Simulation summary

With rev-vdW-DF2, we obtain for CH2CCH2 adsorbed on Al-terminated RuAl(100) a nearest-neighbour C_ads–Al_surf distance of 2.06 Å, a r(C–H) within the adsorbate of 1.10 Å and a C-C bond length of the adsorbed species of 1.42 Å.
With rev-vdW-DF2, we obtain for the cyclo[CCHCHCHCH] ring on Al-terminated CuAl₂(001) (θ phase) a nearest-neighbour C_ads–Al_surf distance of 1.99 Å, a length of the longest C-C bond within the adsorbed species of 1.45 Å and a longest C-H bond length in the adsorbate of 1.10 Å.
With rev-vdW-DF2, we obtain for CH₃CH(CH₂)CH₃ on the mixed aluminum/nickel-terminated NiAl (110) surface a nearest-neighbour C_ads–Al_surf distance of 2.09 Å, a nearest-neighbour C_ads–Ni_surf distance of 2.35 Å and a length of the longest C-C bond within the adsorbed species of 1.54 Å.
With rev-vdW-DF2, we obtain for HCHO adsorbed on Al-terminated Al3Ti(110) a nearest-neighbour C_ads–Al_surf distance of 1.99 Å, a nearest-neighbour O_ads–Al_surf distance of 1.81 Å, a nearest-neighbour O_ads–Ti_surf distance of 2.15 Å, a r(C–H) within the adsorbate of 1.10 Å and a r(C–O) within the adsorbate of 1.47 Å.